Computed values

DFT-r2SCAN gives Ga3CuLu in Cmcm a net magnetic moment of 0.00 μB per atom.

DFT-r2SCAN predicts that zircon-type hafnium orthosilicate has a net magnetic moment of 0.00 μB per atom.